{"formula": "Ce2At3Br3", "sg": "P-6, No. 174", "xc": "HSE06", "theoretical minimum direct band gap [eV]": 3.24}
{"formula": "TiTa2NbC4", "sg": "P2/m", "xc": "r²SCAN", "electric field gradient (EFG) Vzz at titanium nuclei [×10²¹ V/m²]": -0.29, "EFG asymmetry parameter η at the Ti site": 0.95, "size of the Ti NMR quadrupolar coupling CQ [MHz]": 1.71, "frequency of the uppermost Ti NQR line [MHz]": 0.331, "electric field gradient (EFG) Vzz at niobium nuclei [×10²¹ V/m²]": -1.06, "EFG asymmetry parameter η at the Nb site": 0.31}